DFT results

The Si_Hf–C_O center in m-HfO2 (charge +3, at a 3-fold site of O, C1 symmetry, local vibrational mode: the highest of 2, mainly a stretch of O-C) was studied in DFT-r2SCAN (remark: its lab check passed, but had no case like this), where its change in harmonic wavenumber when the defect's carbon-12 atom is replaced by carbon-13 equals -30.8 cm^-1, its isotopic shift Δν in the harmonic approximation (³⁰Si relative to ²⁸Si at the Si atom of the defect) equals -0.9 cm^-1 and its ¹⁶O → ¹⁸O isotope shift of the harmonic frequency for an O atom 1.33 Å from the defect C atom equals -21.7 cm^-1.
The H_i–Se_Si center in Si (charge +1, C3v symmetry, local vibrational mode: the 2nd highest of 2, a bend or wag of H across its bond to Si, 2-fold degenerate) was studied in DFT-r2SCAN, where its deuterium isotopic shift Δν in the harmonic approximation (D substituted for the defect H) equals -225.8 cm^-1 and its harmonic H/D frequency ratio with the defect's H replaced by D equals 1.397.
Within DFT-r2SCAN, Mg on Si's site in 4H-SiC (P63mc) (4H polytype, charge -2, C3v symmetry, local vibrational mode: the 3rd highest of 4, mostly of atoms other than the defect's Mg, degenerate, in a phonon gap) (remark: its lab check passed, but had no case like this) is found to have a harmonic isotopic frequency shift on replacing ²⁴Mg with ²⁶Mg at the defect's Mg site of -2.2 cm^-1.
Within DFT-r2SCAN, the Ga_Al–C_Al center in α-Al2O3 (R-3c) (charge +1, C1 symmetry, local vibrational mode: the 2nd highest of 3) (remark: its lab check passed, but had no case like this) is found to have a change in harmonic wavenumber when the defect's carbon-12 atom is replaced by carbon-13 of -40.9 cm^-1.
N_i in β-Si3N4 (charge -1, C1 symmetry, local vibrational mode: the 2nd highest of 2 found about its light atoms, mostly of atoms other than the defect's N, in a phonon gap) was studied in DFT-r2SCAN (remark: its lab check passed, but had no case like this; the structure may be metastable in r2SCAN; the defect has a further local mode, which wasn't calculated; may lie within the host's longitudinal optical band), where its change in harmonic vibrational frequency on ¹⁵N labelling of the ¹⁴N atom of the defect equals -1.1 cm^-1.